Simulation summary

BiFeTeO6 (P-31c) by r2SCAN+U → computed minimum direct energy gap 2.29 eV
K2As (R-3m) by r2SCAN+rVV10 → total magnetic moment per atom 0.0 μ_B/atom